| compound | space group | system | theory | remark | result |
|---|---|---|---|---|---|
| tetragonal W$_{5}$Ge$_{4}$Si$_{6}$ | I4mm, tetragonal | Bi incorporated on the Ge sublattice ($\mathrm{Bi_{Ge}}$) (site 3 of 4), 25% Bi-doped | optB86b-vdW | - | density of electronic states g(E) within roughly 0.4 eV on either side of the Fermi level 0.408 states/eV per atom |
| trigonal ZrMoSe$_{3}$Te | P3m1, trigonal | Sb incorporated on the Se sublattice ($\mathrm{Sb_{Se}}$) (site 2 of 3), substituted fraction x = 1/12 | LDA | - | density of electronic states g(E) within roughly 0.4 eV on either side of the Fermi level 0.558 states/eV per atom |
| (10-10)-oriented hexagonal CaHgSn surface | P6$_{3}$mc, hexagonal | t$_{film}$ = 8.3 Å | BEEF-vdW | - | density of electronic states g(E) within roughly 0.2 eV on either side of the Fermi level 0.635 states/eV per atom |
| Ba4Au2S4BrCl | P2/m | - | AM05 | doubtful: the cells may differ in a second way, such as a distortion that only some of them made, so their differences needn't come from the stated change | effective mass of electrons 1.57 m_0 |
| tetragonal RbKNa$_{2}$Se$_{2}$ | P4mm, tetragonal | - | rSCAN | - | effective mass of electrons 0.26 m_0 |
| tetragonal Ba$_{3}$InS$_{4}$Cl | I4/mcm, tetragonal | neutral Cl on the S site ($\mathrm{Cl_{S}}$), 36-atom supercell | r2SCAN | - | M$_{tot}$ per cell 1 μ_B; highest spin moment of any atom 0.212 μ_B |
| monoclinic Ge$_{7}$C | Pm, monoclinic | Ga incorporated on the Ge sublattice ($\mathrm{Ga_{Ge}}$) (site 3 of 7), substituted fraction x = 1/28 | r2SCAN+rVV10 | - | density of electronic states g(E) within roughly 0.4 eV on either side of the Fermi level 0.112 states/eV per atom |
| orthorhombic K$_{2}$CdSn | Cmcm, orthorhombic | neutral Sn on the Cd site ($\mathrm{Sn_{Cd}}$), pure-element reservoirs, 32-atom supercell | PET-OMat-S (machine-learned potential) | - | formation enthalpy 0.52 eV |
| BaAlSnH | - | (11-20)-oriented film, roughly 11 angstroms thick, using the ordered phase's crystallographic axes, outermost hydrogen atoms replaced by chlorine | PBEsol | - | geometric thickness (center to center of the outermost atoms) 12.26 Å; substituent–host nearest-neighbor distance in the film 2.271 Å |
| ilmenite-type MgGeO3 | R-3 | P substituting for Mg, 1 in 8 | LAK | - | M$_{tot}$ per cell 1 μ_B; highest spin moment of any atom 0.397 μ_B |
| monoclinic CdGePAs | C2, monoclinic | Sb incorporated on the Ge sublattice ($\mathrm{Sb_{Ge}}$), substituted fraction x = 1/10 | PBEsol | - | calculated occupied-unoccupied gap 0.000 eV |
| tetragonal RhPb$_{2}$ | I4/mcm, tetragonal | - | PBEsol+DMFT | - | largest long-lived d-shell local moment in the paramagnetic state 0.080 μ_B; largest instantaneous d-shell magnetic moment 1.168 μ_B; quasiparticle mass enhancement 1.089 |
| tetragonal SrCoZnP | P4/nmm, tetragonal | neutral vacancy on the P sublattice ($\mathrm{V_{P}}$), 32-atom supercell | HSE06 | doubtful | M$_{tot}$ per cell 9.726 μ_B |
| rhombohedral PtCu$_{3}$Al$_{3}$ | R3m, rhombohedral | Hg incorporated on the Al sublattice ($\mathrm{Hg_{Al}}$) (next to 9 Al and 3 Pt), substituted fraction x = 1/12 | GAM | - | density of electronic states g(E) within roughly 0.4 eV on either side of the Fermi level 0.347 states/eV per atom |
| (010)-oriented orthorhombic Ba$_{2}$HfOS$_{3}$ surface | Immm, orthorhombic | t$_{film}$ = 7.5 Å | MACE-MPA-0 (machine-learned potential) | - | surface formation energy 0.61 J m-2 |
| monoclinic La$_{8}$CoCu$_{2}$ | C2/m, monoclinic | Cd incorporated on the Cu sublattice ($\mathrm{Cd_{Cu}}$), substituted fraction x = 1/6 | MACE-MPA-0 (machine-learned potential) | doubtful: it relaxed to a cell whose proportions differ from the given one's by over 8% | substitutional energy -0.09 eV |
| HfV2WN2 | P4mm | P substituting for N (next to 4 Hf, 1 V and 1 W), 25% P | LDA | - | density of electronic states g(E) within roughly 0.4 eV on either side of the Fermi level 0.655 states/eV per atom |
| orthorhombic Ti$_{2}$Co$_{7}$ | Fmmm, orthorhombic | - | PBEsol | - | mean atomic volume 11.4 A^3/atom |
| CdZn5S5Se | Cm | P substituting for S (site 1 of 5), 1 in 15 | PBEsol | - | calculated largest spacing between adjacent energy levels near the Fermi level 1.176 eV; calculated occupied-unoccupied gap 0.000 eV |
| hexagonal pentavanadium trisilicide | - | Cr incorporated on the vanadium sublattice ($\mathrm{Cr_{V}}$) (8-fold site), substituted fraction x = 1/20 | r2SCAN | - | density of electronic states g(E) within roughly 0.4 eV on either side of the Fermi level 0.868 states/eV per atom |
| rhombohedral Zr$_{2}$ZnN | R-3m, rhombohedral | - | PBEsol | - | Debye characteristic temperature from elastic data 388.5 K |
| tetragonal NiAu$_{4}$Cu$_{5}$ | P4/mmm, tetragonal | - | PBEsol | - | E$_{f}$ -0.03 eV per atom |
| (110)-oriented zircon-type thulium vanadate surface | - | t$_{film}$ = 7.5 Å | r2SCAN | doubtful: the cell isn't fully relaxed | magnetic moment 0.33 μB/atom |
| PtPdAl | Pnma | Hg substituting for Al, 1 in 8 | AM05 | doubtful: it includes the strain energy of another functional's geometry | substitutional energy 2.67 eV |